Simulation summary

Q: What does DFT-LDA give for a (110)-oriented surface of calcium lanthanum silver telluride (CaLaAgTe3) (space group P2_1/m) (film 7.7 angstroms in thickness) (remark: doubtful: it includes the strain energy of another functional's geometry)?
A: The γ_surf is 0.65 J/m².

Q: What does Stillinger-Weber (force field) give for Zn5Cd3Hg2Se2Te8 (space group Pm)?
A: The aggregate shear-wave velocity V_S is 1.823 km s⁻¹ and the Θ_D (elastic) is 196.2 K.

Q: What does PBEsol+DMFT give for Zr2Mn2AgLiS8 (space group Imm2) (remark: not the ground state)?
A: The long-time d-shell moment in the paramagnet (maximum over sites) is 4.093 μ_B and the maximum equal-time d-shell moment is 4.208 μ_B.

Task: estimate the r²SCAN result for a slab cut parallel to the (10-10) plane of intermetallic ScZr2Zn6 (~13 Å slab cut parallel to the {11-20} planes of the hexagonal parent structure).
Answer: work function 4.45 eV

Q: What does GGA-PBEsol give for a neutral Cd interstitial (Cd_i) in CdPb5S3Se3 (space group Pmm2) (24 atoms per supercell)?
A: The calculated HOMO-LUMO gap is 0.000 eV.

Q: What does r²SCAN give for the (001) surface of Pd2InSb (space group P21/c) (9.2 Å film)?
A: The N(E) within ~0.2 eV of E_F is 0.372 states/eV per atom.

Task: estimate the GGA-PBEsol result for a Ni atom occupying a Cu lattice site (Ni_Cu) in intermetallic CoCuAl (space group F-43m) (on 1 of 16 sublattice sites).
Answer: N(E) within ~0.4 eV of E_F 1.104 states/eV per atom, spin polarization around the Fermi energy -20.05 %, total spin moment per cell 4.401 μ_B and largest atomic spin magnetic moment 0.840 μ_B

Q: What does DFT-LDA give for Ge3C (space group R-3m)?
A: The calculated E_g is 0.00 eV.

Task: estimate the GGA-PBEsol result for a (010)-oriented surface of zirconium oxide (Zr2O) (space group Pnnm) (film 8.5 angstroms in thickness).
Answer: work function 3.82 eV

Q: What does r2SCAN+D3(BJ) give for a neutral Ca-site vacancy (V_Ca) in Zn4Ca2GeSi3 (space group P-4m2) (30 atoms per supercell)?
A: The N(E) within ~0.4 eV of E_F is 0.212 states/eV per atom.

Q: What does r²SCAN give for K2RbOCl (space group P4/mbm)?
A: The elastic stiffness coefficient c33 is 51.31 GPa, the elastic stiffness coefficient c44 is 10.15 GPa, the Poisson's ratio ν_H in the Hill approximation is 0.270, the speed of sound (longitudinal, polycrystalline) is 3.799 km s⁻¹, the aggregate shear-wave velocity V_S is 2.133 km s⁻¹ and the Θ_D (elastic) is 233.0 K.

Q: What does GGA-PBEsol give for NiAsO2 (space group P1) (remark: not the ground state; doubtful: the moment doesn't fit the electron count, so bands are partly filled on this k-mesh)?
A: The N(E) within ~0.4 eV of E_F is 0.391 states/eV per atom, the spin polarization around the Fermi energy is -19.07 % and the largest atomic spin magnetic moment is 0.792 μ_B.

Q: What does TPSSh give for Sc4In2AlN7 (space group Imm2)?
A: The calculated widest gap in the density of states around E_F is 2.001 eV and the calculated HOMO-LUMO gap is 2.001 eV.

Task: estimate the r²SCAN result for the neutral Cu interstitial (Cu_i) in lead cadmium tin selenide (Pb2CdSnSe4) (space group R-3m) (32 atoms per supercell).
Answer: calculated widest gap in the density of states around E_F 0.339 eV and calculated HOMO-LUMO gap 0.000 eV

Q: What does HSE give for a neutral Pt vacancy (8-fold site) in BaPt4Al6 (space group P-6m2) (33-atom cell, from the pure elements) (remark: doubtful: it includes the strain energy of another functional's geometry)?
A: The formation energy is 3.00 eV.

Q: What does GGA-PBEsol give for a neutral Ga antisite on the Al site (Ga_Al) (site 2 of 6) in scandium gallium aluminum nitride (ScGaAl6N8) (space group Pm) (32-atom cell, μ_i = μ_i(pure element))?
A: The formation energy is 1.75 eV.